Computed values

compound, symmetry, case, theory, energy of formation [eV]
Bi2Sb4SeTe8, P3m1, "neutral Sb-on-Te antisite (site 3 of 8), 45-atom cell, from the pure elements", LDA, 0.8
TiMoAl6, P4/mmm, "N_i[0] defect, relative to the pure elements, supercell of 32 atoms", PET-MAD-S 1.6 (machine-learned potential), -0.1